First-principles data

alpha-gallium nitride, Pd_Ga center, charge -1, spin 1, about Cs symmetry, nucleus: Pd with 4 N at 2.14 to 2.16 Å, part of the defect and with the most spin by PBEsol on HSE06 geometries (remark: transition-metal guests' couplings missed their lab check; the orbital term is left out, and may be large) → ¹⁰⁵Pd isotropic hyperfine coupling constant A_iso 33.0 MHz, Pd-105 anisotropic hf coupling b (A_parallel = a_iso + 2b) -11.3 MHz
zinc-blende SiGe (F-43m), Pd on Si's site, an ordered alloy, charge +1, spin 1/2, about C3v symmetry, nucleus: Pd with 4 Ge at 2.43 to 2.45 Å, part of the defect, 2.43 Å from the atom with the most spin by r²SCAN on HSE06 geometries (remark: transition-metal guests' couplings missed their lab check; sensitive to the k-mesh; rough, as it's sensitive to the k-mesh; the orbital term is left out, and may be large) → ¹⁰⁵Pd isotropic hyperfine coupling constant A_iso 4.63 MHz, Pd-105 anisotropic hf coupling b (A_parallel = a_iso + 2b) -20.4 MHz
w-aluminum nitride, Pd_Al center, charge -2, spin 1/2, about Cs symmetry, nucleus: Pd with 4 N at 2.15 to 2.31 Å, part of the defect and with the most spin by r²SCAN on HSE06 geometries (remark: transition-metal guests' couplings missed their lab check; the orbital term is left out, and may be large) → ¹⁰⁵Pd isotropic hyperfine coupling constant A_iso 89.1 MHz, Pd-105 anisotropic hf coupling b (A_parallel = a_iso + 2b) -36.3 MHz